- O vacancy near the interface of m-HfO$_{2}$(001) on a-SiO$_{2}$, m-HfO$_{2}$ side of interface 1, defect-interface separation 0.7 Å: HSE06 hybrid DFT (remark: one site in one model; this method missed its lab check) transition level above valence band of monoclinic HfO2 (+2/+1) 3.91 eV, transition level above valence band of monoclinic HfO2 (+1/0) 4.51 eV